Simulation summary

According to r2SCAN+rVV10, orthorhombic VMnO4 (Pmc21) has a calculated bandgap energy of 0.00 eV. At the hybrid DFT (HSE06) level, paramontroseite VO2 (Pnma) (uniaxial strain ∥ [001]: -2%) (remark: doubtful) shows a calculated bandgap energy of 0.87 eV. Experimentally, unstrained VO2 (phase not stated) has a band gap of 0.6 eV (insulating phase). According to HISS, Li7Cu (Cmmm) (+1.5% shear strain between [010] and [100]) has a calculated bandgap energy of 0.00 eV. According to hybrid DFT (HSE06), orthorhombic PdSiS (Pca21) has a calculated bandgap energy of 0.85 eV.